First-principles data

La2Pd5Ge [I4mm, no. 107]
functional: r2SCAN
worst-axis ρ_0λ: 125 ×10⁻¹⁶ Ω m²

CsCu3MnSe4 [P21/m, no. 11]
functional: r2SCAN
worst-axis ρ_0λ: 210 ×10⁻¹⁶ Ω m²
spin polarization of the current: 99 %

ScZr2As2 [P4/mbm, no. 127]
functional: r2SCAN
worst-axis ρ_0λ: 65.2 ×10⁻¹⁶ Ω m²

Ba2SrPt4Sb3 [P-4m2, no. 115]
functional: r2SCAN+rVV10
worst-axis ρ_0λ: 46.6 ×10⁻¹⁶ Ω m²

Sc6Ga5Sb [Cmmm, no. 65]
functional: r2SCAN
worst-axis ρ_0λ: 15.2 ×10⁻¹⁶ Ω m²

LaCuGa2 [Cmcm, no. 63]
functional: r2SCAN
worst-axis ρ_0λ: 32.6 ×10⁻¹⁶ Ω m²

La2ScZrSb4 [P2/m, no. 10]
functional: r2SCAN+rVV10
worst-axis ρ_0λ: 31.0 ×10⁻¹⁶ Ω m²

La8Au2In [C2/m, no. 12]
functional: r2SCAN
worst-axis ρ_0λ: 48.1 ×10⁻¹⁶ Ω m²

NiAuS2 [R-3m, no. 166]
functional: r2SCAN
worst-axis ρ_0λ: 119 ×10⁻¹⁶ Ω m²

rubidium-intercalated graphite (RbC8)
functional: r2SCAN
worst-axis ρ_0λ: 174 ×10⁻¹⁶ Ω m²

Sr2Au4Ga3Sb [P-4m2]
functional: r2SCAN
worst-axis ρ_0λ: 41.1 ×10⁻¹⁶ Ω m²

LaYZn2In2 [P-3m1, no. 164]
functional: r2SCAN
worst-axis ρ_0λ: 37.8 ×10⁻¹⁶ Ω m²

CaLaRu6B4 [Pmmm, no. 47]
functional: r2SCAN
worst-axis ρ_0λ: 23.9 ×10⁻¹⁶ Ω m²

Mn4Co8Ga3Al [R-3m, no. 166]
functional: r2SCAN
worst-axis ρ_0λ: 268 ×10⁻¹⁶ Ω m²
spin polarization of the current: 2 %

Ag2Sn [I4/mmm, no. 139]
functional: r2SCAN
worst-axis ρ_0λ: 14.7 ×10⁻¹⁶ Ω m²

LaZr2Cu [P4mm]
functional: r2SCAN
worst-axis ρ_0λ: 30.0 ×10⁻¹⁶ Ω m²

Ti6Pt5Cu [C2/m]
functional: r2SCAN
worst-axis ρ_0λ: 18.0 ×10⁻¹⁶ Ω m²

LaCu2Si [P63/mmc, no. 194]
functional: r2SCAN
worst-axis ρ_0λ: 21.0 ×10⁻¹⁶ Ω m²
spin polarization of the current: -10 %

La2Al2Ge3 [C2/m]
functional: r2SCAN
worst-axis ρ_0λ: 40.7 ×10⁻¹⁶ Ω m²

Ba5InAl5 [P-6m2, no. 187]
functional: r2SCAN
worst-axis ρ_0λ: 41.6 ×10⁻¹⁶ Ω m²
spin polarization of the current: -1 %

TaW2Mo [Pmmm]
functional: r2SCAN
worst-axis ρ_0λ: 10.7 ×10⁻¹⁶ Ω m²

Ca7Bi3N2 [Cmmm, no. 65]
functional: r2SCAN+rVV10
worst-axis ρ_0λ: 112 ×10⁻¹⁶ Ω m²

Sc2GaAs [Cmcm, no. 63]
functional: r2SCAN
worst-axis ρ_0λ: 86.6 ×10⁻¹⁶ Ω m²

ScVC2 [P63/mmc, no. 194]
functional: r2SCAN
worst-axis ρ_0λ: 21.0 ×10⁻¹⁶ Ω m²

MgAu8Ga2 [P-1, no. 2]
functional: r2SCAN
worst-axis ρ_0λ: 18.4 ×10⁻¹⁶ Ω m²

Nb2Te3 [P21/m]
functional: r2SCAN
worst-axis ρ_0λ: 96.0 ×10⁻¹⁶ Ω m²

Sc3Pt3Zn2 [P63/mcm, no. 193]
functional: r2SCAN
worst-axis ρ_0λ: 18.2 ×10⁻¹⁶ Ω m²

CaLaPtAg [Amm2, no. 38]
functional: r2SCAN
worst-axis ρ_0λ: 22.3 ×10⁻¹⁶ Ω m²

Ti6InSn [Amm2, no. 38]
functional: r2SCAN
worst-axis ρ_0λ: 41.3 ×10⁻¹⁶ Ω m²

ZrNiRuZn [Pmmm]
functional: r2SCAN
worst-axis ρ_0λ: 37.5 ×10⁻¹⁶ Ω m²

YbZn2 [Imma, no. 74]
functional: r2SCAN
worst-axis ρ_0λ: 16.3 ×10⁻¹⁶ Ω m²

ZrNi2Ge2 [P4/nmm, no. 129]
functional: r2SCAN
worst-axis ρ_0λ: 21.4 ×10⁻¹⁶ Ω m²